Within PET-MAD-S 1.6 (machine-learned potential), Ge substituting for In (site 2 of 6) in In6NP4As (space group P3m1) (1 in 18) is found to have a substitution energy of 0.84 eV. Within hybrid DFT (HSE06), the H$_{O}$ defect (4-fold site) in bridgmanite (magnesium metasilicate) (site fraction 1/24) is found to have a substitution energy of 7.21 eV. The Hf$_{Ta}$ defect in calcium pyrotantalate (space group C2/m, No. 12) (site fraction 1/6) was studied in r²SCAN+rVV10, where its substitution energy equals 1.94 eV. The Be$_{Cu}$ defect in beta-PdCu (site fraction 1/16) was studied in PET-MAD-S 1.6 (machine-learned potential), where its substitution energy equals -1.01 eV. Within DFT (r2SCAN), the As$_{Se}$ defect (site 2 of 5) in Cd$_8$S$_3$Se$_5$ (space group P3m1, No. 156) (site fraction 1/15) is found to have a substitution energy of 2.26 eV. Within DFT (r2SCAN), Y substituting for La in LaIrAl6 (space group P4/mmm) (1 in 4) is found to have a substitution energy of 0.48 eV. Mo substituting for Ti in TiCoNiGa (space group F-43m) (1 in 8) was studied in DFT (PBEsol), where its substitution energy equals 1.82 eV. Within r²SCAN+D3(BJ)-ATM, the Bi$_{As}$ defect (site 2 of 6) in In$_3$Ga$_5$P$_2$As$_6$ (space group Cm, No. 8) (site fraction 1/18) is found to have a substitution energy of 1.13 eV. Within r²SCAN-L, the Br$_{Se}$ defect (5-fold site) in SrYAgSe$_3$ (space group Cmcm, No. 63) (site fraction 1/18) (remark: doubtful: it includes the strain energy of another functional's geometry) is found to have a substitution energy of 0.86 eV. Sn substituting for In (site 1 of 2) in In2AlP3 (space group C2221) (1 in 8) was studied in DFT-LDA (remark: doubtful: it includes the strain energy of another functional's geometry), where its substitution energy equals 1.09 eV. The Ru$_{Fe}$ defect (site 2 of 2) in Mn$_3$Fe$_4$ (space group R3, No. 146) (site fraction 1/20) was studied in r²SCAN+rVV10 (remark: doubtful: the cells may differ in a second way, such as a distortion that only some of them made, so their differences needn't come from the stated change), where its substitution energy equals -2.82 eV. Within MACE-MPA-0+D3(BJ) (machine-learned potential), the Ge$_{Ga}$ defect (site 2 of 2) in InGaSe$_2$ (space group Pmm2, No. 25) (site fraction 1/8) is found to have a substitution energy of 0.99 eV. The Sn$_{Sb}$ defect in Ni$_2$AuInSb (space group P3m1, No. 156) (site fraction 1/6) was studied in DFT (PBEsol), where its substitution energy equals -0.19 eV. The I$_{Te}$ defect in RbAuTe (space group P6$_3$/mmc, No. 194) (site fraction 1/8) was studied in DFT (PBEsol), where its substitution energy equals 0.42 eV. The In$_{Ga}$ defect in V$_3$Ga$_2$C (space group P4$_1$32, No. 213) (site fraction 1/8) was studied in N12 (remark: doubtful: it includes the strain energy of another functional's geometry), where its substitution energy equals 1.58 eV. Within DFT (r2SCAN), the Co$_{S}$ defect in gallium(II) sulfide (space group R-3m, No. 166) (site fraction 1/14) (remark: doubtful: it includes the strain energy of another functional's geometry) is found to have a substitution energy of 4.61 eV. The O$_{Cl}$ defect in matlockite-type calcium hydride chloride (site fraction 1/16) was studied in DFT (PBEsol), where its substitution energy equals 1.97 eV. The Sb$_{Se}$ defect (site 2 of 3) in HfPt$_2$S$_3$Se$_3$ (space group P3m1, No. 156) (site fraction 1/12) was studied in PET-OMat-S+D3(BJ) (machine-learned potential), where its substitution energy equals 2.35 eV. Within DFT (PBEsol), the S$_{N}$ defect in Zr$_3$InN$_2$ (space group P6$_3$/mmc, No. 194) (site fraction 1/12) is found to have a substitution energy of 1.43 eV. Within DFT (PBEsol), the Li$_{Mg}$ defect in MgZn$_2$S$_2$Te (space group Imm2, No. 44) (site fraction 1/5) is found to have a substitution energy of 0.35 eV. The Cu$_{Fe}$ defect (next to 8 Fe) in Fe$_9$PtNi$_2$ (space group P4/mmm, No. 123) (site fraction 1/18) was studied in DFT (PBEsol), where its substitution energy equals 0.34 eV. Within DFT (PBEsol), Hg substituting for Ga in Ti3Cu2Ga (space group P4/mmm) (1 in 4) is found to have a substitution energy of 1.18 eV. Within DFT-LDA, the Bi$_{Hg}$ defect in AgHg$_2$GaSe$_4$ (space group I-42m, No. 121) (site fraction 1/8) (remark: doubtful: it includes the strain energy of another functional's geometry) is found to have a substitution energy of 1.12 eV. Zn substituting for Pt (4-fold site) in Pd3Pt2NiGe3 (space group Pm) (1 in 8) was studied in TM (remark: doubtful: it includes the strain energy of another functional's geometry), where its substitution energy equals 0.83 eV. The Ge$_{Sn}$ defect in Ba$_2$Ir$_2$SnSi (space group P4mm, No. 99) (site fraction 1/4) was studied in OFR2 (remark: doubtful: it includes the strain energy of another functional's geometry), where its substitution energy equals -0.63 eV. Within hybrid DFT (HSE06), B substituting for C (next to 2 Hf and 4 Zr) in HfZr6C2N5 (space group Imm2) (1 in 4) (remark: doubtful: it includes the strain energy of another functional's geometry) is found to have a substitution energy of 0.76 eV. The W$_{Sc}$ defect in Sc$_2$Pd$_5$Al (space group Pbam, No. 55) (site fraction 1/8) was studied in MS1 (remark: doubtful: it includes the strain energy of another functional's geometry), where its substitution energy equals 4.41 eV. Within PET-MAD-S 1.6 (machine-learned potential), the K$_{La}$ defect in SrLaCu$_2$Sb$_2$ (space group P-3m1, No. 164) (site fraction 1/4) is found to have a substitution energy of 1.45 eV. The Ni$_{Co}$ defect (3-fold site) in Rb$_5$Co$_2$O$_4$ (space group P-1, No. 2) (site fraction 1/8) was studied in hybrid DFT (HSE06) (remark: doubtful: it includes the strain energy of another functional's geometry), where its substitution energy equals 0.51 eV. Within DFT-LDA, the Mg$_{Y}$ defect in AlB2-type yttrium disilicide (site fraction 1/8) (remark: doubtful: it includes the strain energy of another functional's geometry) is found to have a substitution energy of 2.65 eV. Within BEEF-vdW, the Lu$_{V}$ defect (site 3 of 3) in pentavanadium octasulfide (space group C2/m, No. 12) (site fraction 1/10) (remark: doubtful: it includes the strain energy of another functional's geometry) is found to have a substitution energy of -1.44 eV. Within optPBE-vdW, the C$_{O}$ defect (site 2 of 4) in alpha-copper(II) orthovanadate (site fraction 1/16) (remark: doubtful: it includes the strain energy of another functional's geometry) is found to have a substitution energy of 3.79 eV.